{"compound": "Ba3Pd3Zn8", "space_group": "Immm", "method": "r2SCAN meta-GGA", "resistivity–mean free path product along the worst axis [×10⁻¹⁶ Ω m²]": 26.4}
{"compound": "Zr₅CuZn₄", "space_group": "P4/mmm, no. 123", "method": "r2SCAN meta-GGA", "resistivity–mean free path product along the worst axis [×10⁻¹⁶ Ω m²]": 34.4}
{"compound": "Ni₃Ga₂Al", "space_group": "P3̄m1, no. 164", "method": "r2SCAN meta-GGA", "resistivity–mean free path product along the worst axis [×10⁻¹⁶ Ω m²]": 7.63}
{"compound": "Mg₁₂Zn₆Ga", "space_group": "R3̄, no. 148", "method": "r2SCAN meta-GGA", "resistivity–mean free path product along the worst axis [×10⁻¹⁶ Ω m²]": 13.8}
{"compound": "Hf₂FePd", "space_group": "P4/mmm, no. 123", "method": "r2SCAN meta-GGA", "resistivity–mean free path product along the worst axis [×10⁻¹⁶ Ω m²]": 26.4}
{"compound": "CuAuAl2", "space_group": "Pmm2", "method": "r2SCAN meta-GGA", "resistivity–mean free path product along the worst axis [×10⁻¹⁶ Ω m²]": 13.6}
{"compound": "RhRuS₄", "space_group": "P2₁/c, no. 14", "method": "r2SCAN meta-GGA", "resistivity–mean free path product along the worst axis [×10⁻¹⁶ Ω m²]": 103}
{"compound": "Zr₂MnB₂", "space_group": "P4/mbm, no. 127", "method": "r2SCAN meta-GGA", "resistivity–mean free path product along the worst axis [×10⁻¹⁶ Ω m²]": 21.1}